DFT results

According to r²SCAN, Al solute at the Σ7(321)[-111] STGB of fcc Rh (substituting for Rh 0.5 Å from the boundary plane, one solute atom per 0.81 nm²) (remark: this method missed its lab check) has a segregation energy from a substitutional site in bulk Rh (negative if bound) of -0.12 eV.

At the r²SCAN level, P at the Rh/TiN coincidence phase boundary with (111) planes facing each other and N-terminated TiN (substituting for Rh 1.0 Å from the interface plane, one solute atom per 1.00 nm², matched at 16:13 surface cells, rotated by 13.9°, TiN strained by -0.4% and -0.4%) (remark: not checked against measurements; an idealized interface, with no sites tried inside the TiN) shows a segregation energy from a substitutional site in bulk Rh (negative if bound) of -0.24 eV.

According to r²SCAN, S solute at the CSL-matched Rh(111)‖Ti(0001) interface (substituting for Rh 1.1 Å from the interface plane, one solute atom per 1.00 nm², matched at 16:13 surface cells, rotated by 13.9°, Ti strained by 1.6% and 1.6%) (remark: not checked against measurements; an idealized interface, with no sites tried inside the Ti; a lower, rearranged form isn't counted) has a segregation energy from a substitutional site in bulk Rh (negative if bound) of -1.20 eV.

According to r²SCAN, Mg segregant at the Al-terminated Rh(111)/α-Al2O3(0001) coincidence interface (substituting on the most open Rh site, one solute atom per 0.75 nm², matched at 3:1 surface cells, rotated by 30°, Al2O3 strained by -2.2% and -2.2%) (remark: not checked against measurements; an idealized interface, with no sites tried inside the Al2O3; the cell's two interfaces act on each other across the thin layer; a lower structure may exist; a lower, rearranged form isn't counted; the host has moments that may be an artifact) has a segregation energy from a substitutional site in bulk Rh (negative if bound) of -0.31 eV.

At the r²SCAN level, Al at the coincidence heterointerface of Rh(111) on Si-terminated 3C-SiC(111) (substituting for Rh 1.0 Å from the interface plane, one solute atom per 0.75 nm², matched at 4:3 surface cells, rotated by 30°, SiC strained by 0.7% and 0.7%) (remark: not checked against measurements; an idealized interface, with no sites tried inside the SiC) shows a segregation energy from a substitutional site in bulk Rh (negative if bound) of 0.01 eV.

According to r2SCAN+rVV10, Cl at the coincidence interface between Rh(111) and bilayer graphene (one solute atom per 0.81 nm², matched at 13:16 surface cells, rotated by 13.9°, graphene strained by -1.6% and -1.6%) (remark: not checked against measurements; an idealized interface, with no sites tried inside the graphene) has a segregation energy from a substitutional site in bulk Rh (negative if bound) (most stable site) of -2.95 eV.

According to r²SCAN, P segregant at the coincidence interface between Rh(111) and β-Si3N4(0001) (most stable interstitial site, one solute atom per 1.56 nm², matched at 25:3 surface cells, rotated by 30°, Si3N4 strained by 2% and 2%) (remark: not checked against measurements; an idealized interface, with no sites tried inside the Si3N4) has a segregation energy from a substitutional site in bulk Rh (negative if bound) of -0.85 eV.

According to r²SCAN, F segregated to the coincidence interface between Rh(111) and N-terminated wurtzite AlN(000-1) (substituting for Rh 2.8 Å from the interface plane, one solute atom per 0.75 nm², matched at 4:3 surface cells, rotated by 30°, AlN strained by -0.1% and -0.1%) (remark: not checked against measurements; an idealized interface, with no sites tried inside the AlN) has a segregation energy from a substitutional site in bulk Rh (negative if bound) of -0.34 eV.

According to r²SCAN, Cl at the coincidence interface of Rh(111) with O-terminated α-quartz SiO2(0001) (one solute atom per 0.81 nm², matched at 13:4 surface cells, rotated by 13.9°, SiO2 strained by -1.5% and -1.5%) (remark: not checked against measurements; an idealized interface, with no sites tried inside the SiO2; a lower, rearranged form isn't counted) has a segregation energy from a substitutional site in bulk Rh (negative if bound) (most stable site) of -3.00 eV.

At the RPBE level, S at the coincidence interface of Rh(111) with bcc Ta(110) (one solute atom per 0.75 nm², matched at 6:5 surface cells, rotated by 19.5°, Ta strained by -0.4% and -2.4%) (remark: not checked against measurements; an idealized interface, with no sites tried inside the Ta) shows a segregation energy from a substitutional site in bulk Rh (negative if bound) (most stable site) of -0.88 eV.